Computed values

DFT-PBEsol run on zinc-blende GeSi [F-43m], Pb on Si's site, ordered model, neutral finished: isotropic on-site force constant of Pb = 10.7 eV/Å²